r²SCAN predicts that Sr<sub>5</sub>Cr<sub>2</sub>O<sub>7</sub> (strontium chromium oxide) (Immm) has a volume of 15 Å³/atom. When GeNb3S6 (2H-NbS2 superstructure, hexagonal) is measured, the density is 4.64 g/cm³ (calculated from lattice parameters, X-ray). r²SCAN gives GeNb3S6 (P63/mcm) a density of 4.56 g/cm³, an energy above competing phases of -15 meV/atom, a cohesive energy of 5.21 eV/atom and a states at Fermi level of 0.29 per eV per atom. G₀W₀@r²SCAN predicts that NaBH<sub>4</sub> (P4<sub>2</sub>/nmc) has a calculated band gap by G0W0 of 9.75 eV. GGA-PBEsol gives a (01-11) slab of Co<sub>3</sub>Ir<sub>2</sub>Ga<sub>4</sub>Al<sub>2</sub> intermetallic (P-3m1) (spin polarisation off) a work function of 4.6 eV. Measurements on Ag2S (P21/c) find a band gap of 1.0 eV (300 K). HSE predicts that Ag2S (P212121) has a calculated band gap of 0.8 eV. r²SCAN predicts that the (0001) surface of Ni5CuGe3 (P63/mcm) (no spin) (remark: perhaps lowered by a distortion) has a surface energy of 1.3 J/m2. r²SCANh predicts that Sr<sub>15</sub>LaTi<sub>7</sub>IrO<sub>32</sub> (Pm) has a calculated band gap of 2.2 eV. r²SCAN predicts that AgTa<sub>3</sub>V<sub>2</sub>O<sub>13</sub> (silver tantalum vanadium oxide) (R-3c) has a volume of 12 Å³/atom.